Calculated properties

DFT-PBEsol gives GaLi2Rh [P4/mmm, tetragonal] a basal-plane ρλ of 10.33 10⁻¹⁶ Ω m² and an out-of-plane (c-axis) ρλ product of 13.39 10⁻¹⁶ Ω m².
vdW-DF3-opt2 predicts that BrINbS2 [P-1, triclinic] has a heat of formation of -1.02 eV/atom.
vdW-DF-cx gives Pb5Se6Sr [C2/m, monoclinic] a heat of formation of -0.88 eV/atom.
DFT-PBEsol gives Cd4S3Te2Zn [P1, triclinic] a hole conductivity effective mass (directional harmonic mean) of 0.219 m_e, a modulus of rigidity (Hill average) of 18.05 GPa, a Hill Young's modulus EH of 48.75 GPa, an ω_max(Γ) of the simulation cell of 288.1 cm-1, an enthalpy of mixing ΔH_mix from the C2 end members Zn5S3Te2 and Cd5S3Te2 of 3.412 meV per atom and a Voigt-Reuss-Hill Poisson ratio ν_VRH of 0.350.
DFT (r2SCAN) gives CsIrTe2 [R-3m, rhombohedral] (under uniaxial strain of +0.75% in the [0001] direction) a strain averaged over the two transverse directions of -0.139 %.
hybrid DFT (HSE06) gives Al3Ga2P2Sb3 [R3m, rhombohedral] (at 6 GPa) a lattice constant a of 4.042 Å, a unit-cell edge length c of 49.92 Å, a theoretical density of 4.567 g/cm³, a mean distance to the closest neighbouring atom of 2.427 Å, a shortest center-to-vertex distance in the P coordination polyhedron of 2.323 Å and a longest P bond length in the first coordination shell of 2.416 Å.
DFT-PBEsol predicts that As4CdMgSi2 [I-4, tetragonal] (under uniaxial strain of +2.4% in the [110] direction, other dimensions fixed) has a computed lowest direct band-gap energy E_dir of 0.915 eV.
vdW-DF-C09 predicts that MnO4Pt [I4_1md, tetragonal] (remark: not the ground state) has a computed E_gap of 0.00 eV.
DFT (r2SCAN) gives Ga2Al3P3Bi2 [Imm2] a heat of formation of -0.29 eV/atom.
DFT-PBEsol gives YAlSi2 [P-3m1] a lowest zone-center optical phonon frequency (negative if imaginary) of 98.23 cm-1, a phonon-limited in-plane resistivity ρab at 300 K of 18.07 μΩ·cm, a phonon-limited resistivity along the c axis at 300 K of 71.24 μΩ·cm, a total EPC strength λ of 0.341 and a 300 K electron mean free path of 9.824 nm.
DFT (r2SCAN) gives Ga2LiNaSe4 [I-4, tetragonal] (remark: without LO-TO splitting) a maximum zone-center phonon frequency (no LO-TO splitting) of 269 cm-1.
hybrid DFT (HSE06) gives N3NbTiZr [P3m1, trigonal] a single-crystal elastic constant C33 of 481.9 GPa, a single-crystal elastic constant C44 of 212.5 GPa, a Voigt-Reuss-Hill Poisson ratio ν_VRH of 0.265, a speed of sound (longitudinal, polycrystalline) of 8.584 km/s, a transverse acoustic velocity vT in polycrystalline form of 4.857 km/s and a θD from elastic constants of 733.2 K.
DFT-PBEsol gives CaMoS4 [I4_1/a, tetragonal] an average volume per atom of 23.1 A^3/atom.
hybrid DFT (HSE06) predicts that InRh2Ta [Fm-3m, cubic] has a heat of formation of -0.59 eV/atom.
r2SCAN+rVV10 gives ZnSc4As4S [R3m] an average volume per atom of 26.4 A^3/atom.
HSE03 predicts that Cd3MgS3Se [P3m1, trigonal] (at 4 GPa) has a lowest zone-center optical phonon frequency (negative if imaginary) of 29.78 cm-1.
MACE-MPA-0 (machine-learned potential) gives AlFe2Ga [I4/mmm, tetragonal] an average volume per atom of 12.1 A^3/atom.
PET-OMAD-S (machine-learned potential) predicts that YTaN2 [R-3m] has a single-crystal elastic constant C44 of 179.6 GPa, a Voigt-Reuss-Hill Poisson ratio ν_VRH of 0.255, a speed of sound (longitudinal, polycrystalline) of 6.419 km/s, a transverse acoustic velocity vT in polycrystalline form of 3.681 km/s and a θD from elastic constants of 532.7 K.
BEEF-vdW gives AgAuCs2Te2 [P-6m2, hexagonal] (under uniaxial strain of +0.5% in the [0001] direction) an average volume per atom of 40.1 A^3/atom.
PET-OMat-S (machine-learned potential) gives NiV4 [C2/m, monoclinic] (+3% equibiaxial strain in (001), other strain components zero) a lowest zone-center optical phonon frequency (negative if imaginary) of 116.8 cm-1.
DSH gives CdS3Zn2 [I-4m2, tetragonal] (biaxial ε∥ = +1.5%, (001) plane) a computed lowest direct band-gap energy E_dir of 3.229 eV.
vdW-DF3-opt2 predicts that Ba2NaO3 [Immm, orthorhombic] has a mean density of states in a window of roughly ±0.4 eV centred on EF of 1.395 states/eV per atom.
hybrid DFT (HSE06) gives Cr4Mg [I4/m, tetragonal] an average volume per atom of 12.3 A^3/atom.
hybrid DFT (HSE06) gives BaSrCaFeO5 [Imm2] (at 8 GPa) (remark: doubtful: the cell isn't fully relaxed) a magnetic moment of 0.31 μ_B/atom.
hybrid DFT (HSE06) gives gadolinium pyrosilicate [C2/m, monoclinic] (at 20 GPa) a computed E_gap of 6.11 eV.
r2SCAN+rVV10 gives GeMgS2 [P6_3mc, hexagonal] a hole conductivity effective mass (directional harmonic mean) of 0.866 m_e.
DFT (r2SCAN) gives IrPt3 [Pmmm, orthorhombic] a transverse acoustic velocity vT in polycrystalline form of 2.084 km/s and a θD from elastic constants of 282.8 K.
hybrid DFT (HSE06) predicts that AlIn3N4 [Cm, monoclinic] has an average volume per atom of 14.7 A^3/atom.
DFT-PBEsol predicts that Ag2CsF6Rh [R-3, rhombohedral] (under uniaxial strain of +1.6% in the [11-20] direction) has a lowest zone-center optical phonon frequency (negative if imaginary) of 40.67 cm-1, a ⟨ε∞⟩ of 3.294 and a n∞ (orientational average) of 1.815.
r2SCAN+D3(BJ) gives Sn3TeSe5 [R3] (on the lattice of Pt3TeSe5) (remark: without LO-TO splitting) a maximum zone-center phonon frequency (no LO-TO splitting) of 247 cm-1.
hybrid DFT (HSE06) predicts that NbO2Sc6Ta [Fm-3m, cubic] has an average volume per atom of 17.4 A^3/atom.
r2SCAN-L predicts that AlPSSe3 [P1, triclinic] (remark: doubtful) has a hole conductivity effective mass (directional harmonic mean) of 0.916 m_e.